When FePd2Cu in P4/mmm is calculated with MACE-MPA-0 (machine-learned potential), the E_f is -0.1 eV/atom.

When SrPt2Cu3 in P6/mmm is calculated with BEEF-vdW, the E_f is -0.4 eV/atom.

When Cd4Be2STe5 in P3m1 is calculated with HSE06 (remark: doubtful: it includes the strain energy of another functional's geometry), the E_f is -0.4 eV/atom.

We ran WC on FeB-type zirconium monogermanide (remark: doubtful: it includes the strain energy of another functional's geometry) and found that its E_f is -0.9 eV/atom.

Measurements on MgGeO3 (phase not stated) find a formation enthalpy of -1208.3 kJ/mol (298 K). We ran r²SCAN on MgGeO3 in C2/m and found that its E_f is -2.3 eV/atom.

We ran PBEsol on Zr3N4 in R-3m and found that its E_f is -1.6 eV/atom.

When Ga5N4 in R-3m is calculated with vdW-DF3-opt1, the E_f is -0.1 eV/atom.

When Ir6WZr in P-6m2, hexagonal is calculated with HSE06, the E_f is -0.7 eV/atom.

We ran r²SCAN on W2TiN3 in R32, rhombohedral and found that its E_f is -0.9 eV/atom.

We ran SG4 on MoNbTa2C3 in R3m, rhombohedral and found that its E_f is -0.5 eV/atom.

We ran vdW-DF-cx on NiCoSc4Mg4 in Cmmm, orthorhombic (remark: doubtful: it includes the strain energy of another functional's geometry) and found that its E_f is -0.2 eV/atom.

When TiCo5 in Cmmm is calculated with PET-OMat-S (machine-learned potential), the E_f is -0.1 eV/atom.

We ran LDA on Cu4YIn in F-43m, cubic and found that its E_f is -0.3 eV/atom.

When PdLaCa in Cmcm, orthorhombic is calculated with HSE06, the E_f is -0.6 eV/atom.

When Y2RbCsSe4 in P-6m2, hexagonal is calculated with vdW-DF3-opt1, the E_f is -1.8 eV/atom.

We ran r2SCAN+rVV10 on Pb3SnSe4 in C2/m and found that its E_f is -0.6 eV/atom.

When Cu2CdSiSeTe3 in Cm is calculated with SevenNet-l3i5 (machine-learned potential), the E_f is -0.2 eV/atom.

When AlZnY4 in P4/mmm, tetragonal is calculated with HSE06 (remark: doubtful: it includes the strain energy of another functional's geometry), the E_f is -0.3 eV/atom.

When CaZnTa2N2O4 in I-42m is calculated with PBEsol, the E_f is -1.9 eV/atom.

When YMoN3 in Ama2 is calculated with PBEsol, the E_f is -1.0 eV/atom.

When LiAg3O2 in Pn-3m is calculated with r²SCAN, the E_f is -0.3 eV/atom.

When Zn3MgS2Te2 in Pm, monoclinic is calculated with PET-OMAD-S (machine-learned potential), the E_f is -0.6 eV/atom.

We ran r²SCAN on AuCu2Ir6Ta3 in Immm, orthorhombic and found that its E_f is -0.4 eV/atom.

We ran WC on Sn2Ge4SiC in Fmm2, orthorhombic and found that its E_f is 0.3 eV/atom.